Simulation summary

With r2SCAN, we obtain for interstitial H near the interface of SiO2 on the polar faces of GaN (3.4 Å into the amorphous SiO2 from interface 2, the N face, (000-1), of GaN against SiO2, bonded to 1 O at charge +1, bonded to 1 Ga at charge -1) (remark: one site in one model; one charge is only metastable; includes a wider rearrangement of the stack; the same calculation in HSE06 missed its lab check) a (+1/-1) charge transition level above the VBM of GaN of 2.51 eV.